{"formula": "amorphous SiO2 surface with an OH density of 4.1 nm⁻²", "case": "bis(ethylcyclopentadienyl)ruthenium adsorbed on a full inhibitor layer of trimethoxy(propyl)silane (bound by Si(nPr)(OMe)3 + H* → SiC5H13O2* + CH4O; 2.8 per nm²), cell footprint 1.45 nm², gas pressure set to 10 Pa", "xc": "transition-state theory on rev-vdW-DF2//r²SCAN+rVV10", "remark": "not checked against measurements; one patch of a glass that a learned potential made; the slab has a lower form; with estimated vibrations", "log10(equilibrium coverage) of the molecularly adsorbed species at 250 °C, as a fraction of sites and with reactions neglected": -9.6}